compound; space group; system; theory; remark; VBM depth below vacuum [eV]
tetragonal In2AlNAs2(100) surface; I-4m2, tetragonal; 4.0 Å thick film; HSEsol; -; 5.2
CaInBr3; -; film, in (010) orientation,, around 14 Å in thickness; HISS+SOC; -; 6.3
monoclinic BeCdHgTe3(010) surface; Cm, monoclinic; 10.9 Å thick film; HSE06 hybrid DFT; -; 5.6
Pb2O3; R-3; (11-20) surface, 11.5 Å film; HSE06 hybrid DFT; -; 6.5
hexagonal perovskite BaNiO3(11-20) surface; -; 11.2 Å thick film; optB88-vdW; -; 4.6
ordered Mg0.25Zn0.75Te; -; film, in (11-20) orientation,, roughly 11 Å in thickness, outermost Te sites occupied by O; HSE06 hybrid DFT; -; 5.7
HfSn2S2Se4; -; sheet; HSE06 hybrid DFT; -; 6.5
monoclinic Sn4GeS4Se6; Cm, monoclinic; nanosheet, 1 layer thick; rVV10; -; 6.2
monoclinic Ga2Si2O7(110) surface; C2/m, monoclinic; 4.8 Å thick film; DFT (PBEsol); -; 7.7
rhombohedral Bi2Se2Te; R3m, rhombohedral; nanosheet, 1 layer thick; TASK; doubtful; 5.6
monoclinic RbSnCl3(100) surface; P21/m, monoclinic; 11.0 Å thick film; DFT (PBEsol); -; 6.0
tetragonal Cs2MgI4(100) surface; I4/mmm, tetragonal; 5.8 Å thick film; r2SCAN meta-GGA; -; 5.5
tetragonal NbVO5(100) surface; P4/nmm, tetragonal; 10.2 Å thick film; optPBE-vdW; -; 7.5
monoclinic NiNbO4(001) surface; C2/m, monoclinic; 6.1 Å thick film; HSE06 hybrid DFT; -; 7.9
monoclinic ordered In2S1.5Se1.5(100) surface; C2, monoclinic; 14.7 Å thick film; DFT (PBEsol); -; 5.9
rhombohedral Li4BaAs2(10-11) surface; R-3m, rhombohedral; 11.4 Å thick film; WC; -; 3.0
trigonal YAgSe2(11-20) surface; P-3m1, trigonal; 4.0 Å thick film; DFT (PBEsol); -; 5.4
orthorhombic ordered InP0.8Sb0.2(100) surface; Imm2, orthorhombic; 8.5 Å thick film; sX-LDA; -; 5.5
tetragonal Li2O(001) surface; P42/mnm, tetragonal; 10.7 Å thick film; r2SCAN+D4; -; 5.0
orthorhombic LaAuIn(010) surface; Pnma, orthorhombic; 9.6 Å thick film; AM05; -; 3.2
monoclinic Ga2AlP3(010) surface; Cc, monoclinic; 5.8 Å thick film; DFT-LDA; -; 5.6
YCuO3; Pnma; (100) surface, 6.2 Å film; r2SCAN meta-GGA; -; 6.2
HfZrO4; I41/amd; (110) surface, 7.1 Å film; r2SCAN meta-GGA; -; 5.5
monoclinic InAlPSb(010) surface; Cc, monoclinic; 4.2 Å thick film; TASK; -; 5.6
monoclinic InGaSe3; P21/m, monoclinic; nanosheet, 4 monolayers; GAM; -; 5.9
monoclinic ZrPt2S2Se4; Cm, monoclinic; nanosheet, 1 layer thick; r2SCAN+D3(BJ); doubtful; 5.9
tetragonal Mg2HgZnSe4(100) surface; I-42m, tetragonal; 5.9 Å thick film; r2SCAN meta-GGA; -; 6.0
Pb3Sn2SeTe4; I4/mmm; (001) surface, 15.8 Å film; DFT (PBEsol); -; 4.0
monoclinic NaMn3O6(010) surface; C2/m, monoclinic; 8.4 Å thick film; r2SCAN+rVV10; -; 5.3
tetragonal ordered Cs0.2Rb0.8Br(110) surface; I4/mmm, tetragonal; 13.9 Å thick film; SCAN+rVV10; -; 6.0
monoclinic TiGeN2O(010) surface; Cc, monoclinic; 9.0 Å thick film; DFT (PBEsol); -; 5.2
tetragonal TlIO4(001) surface; I41/a, tetragonal; 12.6 Å thick film; DFT-LDA; -; 7.4